Calculated properties

When HgS (P63mc) (+3.38% shear strain between [11-20] and [1-100]) is calculated with DFT (PBEsol), the mean NN distance is 2.548 Å, the smallest first-neighbour distance of mercury is 2.547 Å and the longest Hg bond length in the first coordination shell is 2.555 Å.